| compound | space group | case | functional | mean dopant–neighbour distance over the 16 closest atoms [angstrom] |
|---|---|---|---|---|
| Sr2Ag4GaSn3 | C222 | Na substituting for Sr, 1 in 6 | r²SCAN | 3.605 |